DFT results

crystal, space group, system, theory, remark, result
orthorhombic (Pca2_1) ZrO2(001) ferroelectric capacitor with Ta-terminated TaC(111) electrodes at zero bias, -, "8 cation planes thick, rock-salt TaC strained to fit the film, abrupt single-domain model, polarization counted from cubic fluorite, at the interface that the polarization points toward", r²SCAN+rVV10, not checked against measurements, number of contacts per unit area between film O and electrode Ta atoms 10.0 per nm²; min. contact length (film O to electrode Ta) 2.08 Å; average length of interfacial contacts between O atoms of the film and Ta atoms of the electrode 2.19 Å; number of contacts per unit area between film Zr and electrode Ta atoms 30.0 per nm²; min. contact length (film Zr to electrode Ta) 2.93 Å; average length of interfacial contacts between Zr atoms of the film and Ta atoms of the electrode 3.40 Å
MoI3(ads) → MoI2(ads) + I(ads) on the Mo(110) surface, -, -, harmonic transition-state theory on rev-vdW-DF2, "this method missed its lab check on barriers; a bond is so stretched that an adsorbate may be little more than its pieces; the barrier may be too low, as DFT didn't follow the whole path", "200 °C forward rate constant, log10(k/s⁻¹) 11.1; 300 °C forward rate constant, log10(k/s⁻¹) 11.4; 400 °C forward rate constant, log10(k/s⁻¹) 11.5; log10 of the reverse rate coefficient in s⁻¹ per surface site at 300 °C, for unit coverages of the reacting species 8.2"
Si (elemental silicon), -, "substitutional Te dopant (Te_Si), 1×10²⁰ cm⁻³ of defects in the +2 charge state, neglecting phonon-carrier scattering", HSE06 (partly with r²SCAN force constants) + T-matrix and Boltzmann transport, the same calculation in r2SCAN missed its lab check on dopants that give free carriers, mean defect-induced phonon scattering rate at 1 THz 0.42 ns⁻¹; mean defect-induced phonon scattering rate at 1.5 THz 3.2 ns⁻¹; mean defect-induced phonon scattering rate at 2 THz 22 ns⁻¹; mean defect-induced phonon scattering rate at 3 THz 280 ns⁻¹; mean defect-induced phonon scattering rate at 4 THz 91 ns⁻¹; mean defect-induced phonon scattering rate at 6 THz 79 ns⁻¹
aqueous cleavage of the Si-N bond of Si(SiH3)(NH2)2-NHSiH3 (a cluster model of silicon-rich nitride) by HF with H3O⁺, -, "3 additional explicit water molecules, 1 M preassociated etchant, associative pathway", LC-ωPBE-D3(BJ)/SMD//B3LYP-D4, "this method missed its lab check; the change with temperature is unreliable; probably overstates the barrier, as another protonated group would leave first; ωB97M-V's Si-N barriers are far below those from measured etch rates", lg(k/s⁻¹) per bond from Eyring theory at 80 °C and c(preassociated etchant) = 1 mol/L 8.1
pair of neutral Cr and Sr atoms in vacuum, -, "lowest electronic state found, head-on collision, vs. center-of-mass energy", scalar-relativistic LDA, not checked against measurements, r_min at 1000 eV 0.573 Å; r_min at 3000 eV 0.3953 Å
gas-phase reaction SiH3Br → SiH2 + HBr, -, -, transition-state theory on PBE0-D3(BJ)//ωB97M-V with Lindemann falloff, the same calculation in ωB97M-V missed its lab check on main-group rates; the saddle lies below the separated products, log10 of the rate constant in s⁻¹ at 300 °C in 100 Pa of N2 -15.5
amorphous In-Ga mixed oxide with a molar In-to-Ga ratio of 1:1, -, "In atom (bonded to 6 O; 2.71 Å from the defect) at interstitial H (charge -1; as a hydroxyl; nearest metals Ga at 2.3 Å, In at 2.5 Å, In at 2.7 Å, In at 2.7 Å and In at 2.9 Å)", LAK on r²SCAN geometries, "such values missed their lab check, which had only other elements; a learned potential made the glass; metals trap two of the electrons, and in HSE06 such forms are almost never as stable as charge +1", ¹¹⁵In C_Q -233 MHz
alpha-quartz SiO2, P3221, "interstitial C, net spin 1 μB at charge +1 and 0 μB at charge 0", r2SCAN, "one charge is never the lowest (negative U); the same atoms are lower as another defect; such barriers missed their lab check, and real ones can be far lower", "classical thermal barrier for hole capture from the 1D configuration-coordinate model, starting charge state 0 0.14 eV; Marcus activation energy for hole capture by the defect in charge state 0 0.08 eV"